Computed values

Within PET-OMat-S (machine-learned potential), trigonal Au<sub>3</sub>AgIn<sub>2</sub> intermetallic [P3m1] is found to have an incompressibility of 78 GPa.
Within HSE06, orthorhombic Mg<sub>2</sub>BiPO<sub>6</sub> [Cmcm] is found to have a formation energy from the elements of -2.42 eV per atom.